Calculations on gaseous Y(SH)2 (name: bis(sulfanyl)yttrium) with G0W0@ωB97X-D3(BJ)//ωB97X-D3(BJ) (remark: not checked against measurements) yield a binding energy of occupied level 7 counted down from the HOMO, degenerate levels counted once of 21.5 eV, a binding energy of occupied level 8 counted down from the HOMO, degenerate levels counted once of 33.1 eV and a binding energy of occupied level 9 counted down from the HOMO, degenerate levels counted once of 33.5 eV.

Calculations on gaseous Pt(CO)2(NMe3) (name: dicarbonyl(trimethylamine)platinum) with G0W0@ωB97X-D3(BJ)//ωB97X-D3(BJ) (remark: not checked against measurements) yield a binding energy of occupied level 7 counted down from the HOMO, degenerate levels counted once of 13.7 eV, a binding energy of occupied level 8 counted down from the HOMO, degenerate levels counted once of 14.1 eV, a binding energy of occupied level 9 counted down from the HOMO, degenerate levels counted once of 14.8 eV, a binding energy of occupied level 10 counted down from the HOMO, degenerate levels counted once of 14.8 eV, a binding energy of occupied level 11 counted down from the HOMO, degenerate levels counted once of 15.1 eV and a binding energy of occupied level 12 counted down from the HOMO, degenerate levels counted once of 16.1 eV.

Calculations on gaseous Co(acac)2 (name: bis(acetylacetonato)cobalt) with G0W0@ωB97X-D3(BJ)//ωB97X-D3(BJ) (remark: not checked against measurements) yield a binding energy of occupied level 7 counted down from the HOMO, degenerate levels counted once of 10.2 eV, a binding energy of occupied level 8 counted down from the HOMO, degenerate levels counted once of 10.8 eV, a binding energy of occupied level 9 counted down from the HOMO, degenerate levels counted once of 10.9 eV, a binding energy of occupied level 10 counted down from the HOMO, degenerate levels counted once of 10.9 eV, a binding energy of occupied level 11 counted down from the HOMO, degenerate levels counted once of 11.5 eV and a binding energy of occupied level 12 counted down from the HOMO, degenerate levels counted once of 11.8 eV.

Calculations on gaseous WI5 (name: tungsten pentaiodide) with G0W0@ωB97X-D3(BJ)//ωB97X-D3(BJ) (remark: not checked against measurements) yield a binding energy of occupied level 7 counted down from the HOMO, degenerate levels counted once of 10.9 eV, a binding energy of occupied level 8 counted down from the HOMO, degenerate levels counted once of 11.2 eV, a binding energy of occupied level 9 counted down from the HOMO, degenerate levels counted once of 11.7 eV, a binding energy of occupied level 10 counted down from the HOMO, degenerate levels counted once of 11.7 eV, a binding energy of occupied level 11 counted down from the HOMO, degenerate levels counted once of 11.8 eV and a binding energy of occupied level 12 counted down from the HOMO, degenerate levels counted once of 11.8 eV.